Simulation summary

crystal  system  functional  remark  result
gaseous HfO  name: hafnium monoxide  PBE0-D3(BJ)//ωB97X-D3(BJ)  includes a large, rough spin-orbit shift  adiabatic electron affinity 0.70 eV
cleavage of SiH<sub>3</sub>N(CH<sub>3</sub>)<sub>2</sub>* into SiH<sub>2</sub>N(CH<sub>3</sub>)<sub>2</sub>* + H* on a TaSi<sub>2</sub>(10-12) slab terminated by Si and pre-covered by 7.9 CH<sub>3</sub>O per nm²  in-plane cell area 1.53 nm²  rev-vdW-DF2  this method missed its lab check on clean surfaces' barriers; the layer has a lower arrangement that the search missed; the surface itself rearranges; counts from the reactant's rearranged layer; the top may be too high, as its layer is in a higher form than the reactant's; the search may have missed a lower arrangement of the layer; may include a further rebuilding of the surface  transition-state energy referenced to the vapor-phase reactant 0.74 eV
Rh monovacancy diffusion within the plane of the Σ3(112)[1-10] STGB in RhAl (CsCl prototype)  -  DFT (r2SCAN)  not checked against measurements  E<sub>seg</sub> relative to the same defect in bulk RhAl (negative = bound) -0.08 eV
N on O's site near the interface of Al2O3 on GaN(0001)  1.1 Å into the amorphous Al2O3 from interface 1, the Ga face, (0001), of GaN against Al2O3, at a site bonded to 2 Al + 1 Ga  hybrid DFT (HSE06)  one site in one model; includes a wider rearrangement of the stack; not converged with the cell's size; its depth differs with its charge; this method missed its lab check  effective correlation energy U for defect charge q = +3 0.06 eV; effective correlation energy U for defect charge q = +2 1.01 eV
post-reactive complex for InF<sub>3</sub> + In(CH<sub>3</sub>)<sub>3</sub> → In(CH<sub>3</sub>)F<sub>2</sub> + In(CH<sub>3</sub>)<sub>2</sub>F (ligand exchange, gas phase)  singlet state  ωB97X-D3(BJ)  -  S − S(separated reactants) at 298 K and 1 bar -166.4 J/(mol K); F–In bond length (additional bond between the reactants) 2.19 angstrom; order of the additional fluorine-indium bond between the two reacting species from Mayer analysis 0.32; total Hirshfeld charge of the reactant 1 fragment -0.28 e
hafnium on the silicon site near the interface of o-Hf<sub>0.5</sub>Zr<sub>0.5</sub>O<sub>2</sub>(100) on a-SiO<sub>2</sub>  interface 2, depth 1.0 Å into a-SiO<sub>2</sub>, 5 oxygen neighbors  HISS  one site in one model; involves a charge at which the stack's own anions bond to each other; the same calculation in HSE06 missed its lab check  ε(+2/0) above the valence band of orthorhombic-phase Hf<sub>0.5</sub>Zr<sub>0.5</sub>O<sub>2</sub> 2.25 eV
perovskite KTaO<sub>3</sub> with 6 Ta replaced by Nb in a supercell of 8 formula units  single SQS, zero stress, space group Cm, pseudocubic a ≤ b ≤ c  DFT-LDA  the same calculation in r2SCAN+rVV10 missed its lab check; the cell is polar, so this may be a frozen ferroelectric's response; one mode may be slightly unstable; the soft mode is very sensitive to the pseudopotentials  polar soft-mode frequency ω<sub>SM</sub> along a 76 cm⁻¹; soft-mode frequency (E ∥ b) 76 cm⁻¹; soft-mode wavenumber along c 129 cm⁻¹; a-axis soft-mode contribution normalized to the a-axis ionic dielectric constant 0.15; fraction of the b-axis ionic permittivity due to the soft mode 0.15; relative weight of the soft mode in the phonon part of the permittivity (E ∥ c) 0.16
glassy In<sub>2</sub>O<sub>3</sub>  In atom (bonded to 7 O; to 6 O without the defect; 3.93 Å from the defect) at an O vacancy (charge +2; the missing O was bonded to 3 In; nearest metals In at 2.3 Å, In at 2.3 Å, In at 2.6 Å, In at 3.0 Å and In at 3.5 Å)  DFT (r2SCAN)  not checked against measurements; a learned potential made the glass; includes a lasting rearrangement of the glass; without the cell's charged background, about 0.2 eV higher per unit of positive charge; with the core hole its sign may differ  initial-state In 1s core-level binding energy shift relative to the In average in the defect-free film 0.33 eV; ΔE<sub>B</sub>(In 1s, initial state) with respect to the same site in the defect-free cell 0.01 eV